Computed values

formula & symmetry & system & theory & remark & result \\
\hline
CuI⁻ + CuI product channel of electron attachment to [CuI]2 in the gas phase & - & - & r²SCAN-D4//ωB97X-D3(BJ) & not checked against measurements & thermochemical onset at 0 K 1.00 eV \\
substitutional Pt atom in the top layer of Pd(100) & - & - & RPBE on rescaled rev-vdW-DF2 geometries & the same calculation in rev-vdW-DF2 missed its lab check on pure metals & Pt-for-Pd substitution energy vs. solid platinum and palladium 0.10 eV; impurity segregation energy, E(this site) − E(same site type 3.9 Å deep) 0.19 eV \\
CO₂ on AlN(0001) with 75% of top Al sites capped by NH₂ and 25% by NH₃ & - & coverage 1.00 per nm², reacted: CH2NO2 (with NH2 from the surface, on Al) & rev-vdW-DF2//r²SCAN+rVV10 & not checked against measurements; the slab has an unscreened polarization field; other products may be lower & energy of reactive adsorption from the gas phase, negative for exothermic adsorption -0.85 eV \\
gaseous CF⁻ & - & anion of: carbon monofluoride & ωB97M-V//ωB97X-D3(BJ) & - & multiplicity of the electronic ground state 3 \\
gas-phase dissociative electron attachment e⁻ + WO2(OMe)2 → WO(OMe)2 + O⁻ & - & - & r²SCAN-D4//ωB97X-D3(BJ) & not checked against measurements & thermochemical onset at 0 K 5.81 eV \\
otherwise H-passivated 4H-SiC(0001) surface with bilayer-high steps & - & reaction SiH3* → SiH2* + H* (decomposition of an adsorbed fragment; the group's H moves to a surface C atom that is two bonds from its site) at two neighbouring atoms of a step's edge (C-SiH3 and bare C), 2.62 nm² cell & r²SCAN+rVV10 & this method missed its lab check on barriers & activation energy E_a 0.71 eV; activation energy for the back reaction 1.46 eV \\
gas-phase reaction Cu(nacnac) → Cu + nacnac & - & nacnac: N,N'-dimethyl-2,4-pentanediiminato & PBE0-D3(BJ) & not checked against measurements & enthalpy of bond dissociation at 298 K 332.4 kJ mol⁻¹; reaction entropy at 298 K and 1 bar 163 J/(mol K) \\
polar orthorhombic (Pca21) HfO₂ with Ba on 3.12% of the cation sites and compensating vacancies on 1.56% of the O sites & - & (111) film at -3% biaxial strain, one quasi-random Hf31BaO63 cell & LDA & not checked against measurements & calculated band gap (counting any defect levels) 3.8 eV \\
CH₃CHC* + O* → CH₂CHC* + OH* on Co(0001) & - & - & RPBE//rev-vdW-DF2 & - & barrier height from the separately adsorbed reactants 1.13 eV \\
gaseous SnEt⁺ & - & singlet, cation of: ethyltin & ωB97X-D3(BJ) & - & zero-point vibrational energy 1.728 eV; harmonic wavenumber of the lowest-frequency vibration 77 cm^-1; largest harmonic wavenumber 3142 cm^-1 \\
monoclinic GaInO₄Zn & No. 10 & gold-for-gallium substitution, with its cations ordered, net spin 1 μB at charge +1 and 0 μB at charge 0 & r²SCAN & this method missed its lab check & charge-state transition level (+1/0) referenced to the VBM 0.02 eV; charge-state transition level (+1/0) under the CBM 1.77 eV \\
the aqueous cleavage of the Ga-O bond of Ga(OH)2(H2O)-OSi(OH)3 (a cluster model of a silicate of Ga) by HCl & - & 3 further explicit waters, etchant at 1 mol/L, its parts already together, a path on which the metal first binds the new group & LC-ωPBE-D3(BJ)/SMD//B3LYP-D4 & this method missed its lab check; includes the metal's uptake of water; the metal may hold too few waters; forms with a further bridge, which can be much lower, were left out & ΔG_RC relative to isolated reactants (T = 25 °C) -27.3 kJ mol⁻¹; ΔG of TS1 for Ga-Cl bond formation at 25 °C with respect to the separate reactants -20.7 kJ mol⁻¹; ΔG for forming the first intermediate, with the bond unbroken and a new non-water ligand on the metal, from the separate reactants at 25 °C -49.8 kJ mol⁻¹; Gibbs energy of the 2nd intermediate with respect to the infinitely separated reactants at 25 °C (bond retained, new group other than water coordinated to the metal) -26.4 kJ mol⁻¹; G_rel of the 3rd TS (Ga-O bond-breaking step, T = 25 °C, zero at isolated reactants) -18.5 kJ mol⁻¹; Gibbs free energy of the product complex relative to the separated reactants at 25 °C -39.2 kJ mol⁻¹ \\
hexagonal Si₂Ta & No. 180 & lithium-for-tantalum substitution, rich limits set by the pure elements or spontaneous vacancies, ignoring other compounds & optB86b-vdW on r²SCAN geometries & not checked against measurements & E_sol(Li), Ta-rich, μ_Li = E_bulk(Li) 1.99 eV; E_sol(Li), Si-rich, μ_Li = E_bulk(Li) 0.63 eV \\
amorphous In-Ga-Zn oxide (In:Ga:Zn = 1:3:6) & - & O atom (neighbours Ga at 1.84 Å (which has 4 O), Ga at 1.96 Å (3 O), Zn at 2.08 Å (4 O), Zn at 2.14 Å (5 O); 3.02 Å from the defect) at an O vacancy holding two H (charge 0; as two H on metals; the missing O was bonded to 1 Ga and 3 Zn; nearest metals Zn at 2.0 Å, Zn at 2.1 Å, Ga at 2.6 Å, Zn at 2.8 Å and Zn at 3.3 Å) & r²SCAN & not checked against measurements; a learned potential made the glass; with the core hole its sign may differ & initial-state O 1s core-level binding energy shift relative to the O average in the defect-free film 0.59 eV; O 1s binding energy shift in the initial-state approximation, relative to the same atom without the defect 0.86 eV \\
monoclinic ordered Hf₀.₅Zr₀.₅O₂ & No. 7 & Bᵢ diffusion, an ordered alloy, path: the lowest for long-range travel along one line, charge +3 & PBEsol & a rival form or path lies close; not checked against measurements & lowest principal component of the activation elastic dipole tensor, transition state minus the orientation average of the ground state (positive if the crystal expands) -7.5 eV; intermediate principal value of the saddle-point elastic dipole tensor relative to the orientation-averaged ground state (positive = expansive) -0.8 eV; max. principal value of the migration dipole tensor, transition state minus orientational average of the ground state (> 0 for expansion) 6.0 eV \\
clean (0001) surface of ruthenium & - & reaction C6H13S* → C6H13* + S* at a full inhibitor layer of hexanethiol (bound by HexSH → C6H13S* + ½ H2; 5.7 per nm²), 1.57 nm² cell & r²SCAN+rVV10 & - & d_TS(S–C) of the bond cleaved in the reaction 2.46 angstrom; lower bound on the magnitude of the imaginary vibrational frequency at the transition state 160 cm^-1 \\
α-cristobalite SiO₂(101) with 4.9 Q³ silanols/nm² & - & surface O atom (bonded to H and Si, and to Sn of the adsorbate; donating an H bond to O; level with the adsorbate-free surface's top heavy atom) beside intact adsorbed SnCl4, coverage 0.61 per nm² & HSE06 ΔSCF on r²SCAN+rVV10 geometries & its lab check passed, but had no case like this & O 1s BE (vs. E_vac of the adsorbate-free surface, one-point calibration to experiment) 538.98 eV; binding energy offset of the oxygen 1s photoemission peak from the substrate's own peak 1.03 eV \\
monoclinic HfO2 & P21/c & interstitial F, net spin 1 μB at charge 0 and 0 μB at charge -1, in a metastable form at charge 0 & HSE06 & from an extrapolated curve; such barriers missed their lab check, and real ones can be far lower & non-radiative electron-capture barrier by Marcus theory, starting from charge state 0 1.43 eV \\
near-interfacial V_O in an amorphous ZrO₂/Al₂O₃ bilayer, both layers amorphous & - & 1.9 Å into the amorphous Al2O3 from interface 1, total charge +1, reaction: H in the O vacancy → the vacancy + H on a nearby anion & r²SCAN & one path at one site in one model; the reactants have a lower arrangement; the products have a lower arrangement; only H's modes are counted; not checked against measurements & ZPE(TS) − ZPE(initial state), H isotope -0.055 eV; change in forward barrier height due to zero-point energy, deuterated -0.039 eV; zero-point energy correction to the reverse barrier for hydrogen -0.154 eV; ZPE(transition state) − ZPE(final state) for deuterium -0.109 eV; zero-point energy correction to the reaction energy, with hydrogen 0.099 eV; ZPE correction to ΔE_rxn with D in place of H 0.070 eV \\
the gas-phase reaction Hf(OEt)4 + NH3 → Hf(NH2)(OEt)3 + EtOH & - & - & ωB97M-V//PBE0-D3(BJ) & not checked against measurements; the saddle lies below the separated products; the barrier from the reactants' complex may be much higher & ΔH^‡ at 298 K for one step, referenced to isolated reactants 35.8 kJ mol⁻¹; single-step activation free energy from separated reactants at 298 K and 1 bar 91 kJ mol⁻¹; single-step activation free energy from separated reactants at 500 K and 1 bar 127 kJ mol⁻¹; single-step activation free energy from separated reactants at 700 K and 1 bar 163 kJ mol⁻¹ \\
antipolar orthorhombic Pbca ZrO₂ with cation fractions of 12.5% yttrium and 6.25% molybdenum & - & stress-free, one quasi-random Zr26Y4Mo2O64 cell & r²SCAN & not checked against measurements & shortest edge length of the pseudo-cubic unit cell 5.080 angstrom; middle pseudocubic lattice parameter 5.123 angstrom; longest pseudocubic lattice constant 5.290 angstrom \\
the reaction AlH3(N(CH3)3)* → AlH3* + N(CH3)3* on Al-terminated Al3Ti(110) & - & - & harmonic transition-state theory on r²SCAN+rVV10//rev-vdW-DF2 & the same calculation in rev-vdW-DF2 missed its lab check on barriers & lg(k_fwd/s⁻¹) at 200 °C 6.1; lg(k_fwd/s⁻¹) at 300 °C 7.3; lg(k_fwd/s⁻¹) at 400 °C 8.2; log10 of the reverse reaction rate per site in s⁻¹ at unit coverages and 300 °C 6.2; common logarithm of the reaction probability per molecule striking the surface from the gas at 300 °C 0.0 \\
gas-phase reaction TaCl3(NH2)2 → TaCl2(NH2)2 + Cl & - & - & ωB97M(2)//PBE0-D3(BJ) & - & enthalpy of bond dissociation at 298 K 395.0 kJ mol⁻¹ \\
α-Al2O3 & R-3c & interstitial N, charge -3 & r²SCAN & - & interatomic separation r(N-Al) for the 2 Al atoms closest to N 1.85 angstrom; N–Al bond-stretching force constant (2 nearest Al neighbours) 11.1 eV/Å²; N–Al distance (3rd nearest Al atom) 1.88 angstrom; N–Al stretching force constant for the 3rd nearest Al atom 8.9 eV/Å²; d(N–Al) for the 4th nearest Al atom 1.92 angstrom; N–Al stretching force constant for the 4th nearest Al atom 6.2 eV/Å² \\